{"formula": "interstitial O in non-crystalline In-Zn oxide of metal ratio In:Zn = 5:1", "case": "site whose q = 0 optimized structure is a peroxide, cation distances 2.26 and 2.33 Å (both In) for one O, 2.06 Å (Zn), 2.29 Å (In) and 2.36 Å (In) for the other", "xc": "DD-PBE0", "remark": "a learned potential made the glass; not checked against measurements, and a related check on crystals missed; a single hole may be bound too weakly; one site in one model", "Ec − ε(-1/0) [eV]": 0.32, "Ec − ε(-2/-1) [eV]": 1.02, "ε(-1/0) − Ev [eV]": 2.07, "ε(-2/-1) − Ev [eV]": 1.37}
{"formula": "near-interface V_O at the 4H-SiC(1-100)/SiO2 interface", "case": "1.2 Å from interface 2 in a-SiO2, coordinated by 2 Si", "xc": "HSE06 hybrid DFT", "remark": "one site in one model; this method missed its lab check", "isotropic Si-29 hyperfine coupling constant of the atom with the largest spin density, charge state +1 [MHz]": -207.2}